First-principles data

compound & space group & system & measured & functional & remark & result \\
\hline
Zr3Fe2Cu & P4/mmm & (110) surface, 8.8 Å film & - & DFT-LDA & - & DOS near E$_F$ (about ±0.2 eV) 0.868 states/eV per atom \\
orthorhombic Ce$_3$UB$_3$C$_5$ & Pmm2, no. 25 & - & - & DFT (PBEsol) & doubtful: the cell and its end members may not have kept one structure & formation energy referenced to the Pmm2 phases of U$_4$B$_3$C$_5$ and Ce$_4$B$_3$C$_5$ 20.45 meV/atom \\
CaRhGe2 & C2/m & neutral Ge vacancy (site 3 of 3), 32-atom cell & - & HISS & - & DOS near E$_F$ (about ±0.4 eV) 0.380 states/eV per atom \\
trigonal SrMgZn & P31m, no. 157 & Mg$_\text{i}^{0}$ center, 27-atom cell & - & HSE06 hybrid DFT & - & DOS near E$_F$ (about ±0.4 eV) 0.576 states/eV per atom \\
tetragonal NbPt$_2$ & I4/mmm, no. 139 & (110) facet, 7.2 Å film & - & r2SCAN meta-GGA & - & DOS near E$_F$ (about ±0.2 eV) 0.583 states/eV per atom \\
6H-zinc monosulfide & P6$_3$mc, no. 186 & Ni$_\text{Zn}$ center (site 2 of 3), 1 in 18 & undoped ZnS (6H, P63mc): band gap 3.84 eV & DFT (PBEsol) & - & calculated maximum bandgap in the neighbourhood of the Fermi energy 1.075 eV; calculated occupied-unoccupied gap 0.000 eV \\
orthorhombic HfTa$_3$C$_4$ & Cmmm, no. 65 & - & - & HSE06 hybrid DFT & - & DOS near E$_F$ (about ±0.4 eV) 0.246 states/eV per atom \\
cubic Ti$_3$Zn$_2$N & P4$_1$32, no. 213 & - & - & PET-MAD-S 1.6 (machine-learned potential) & - & formation energy per atom -0.85 eV atom⁻¹ \\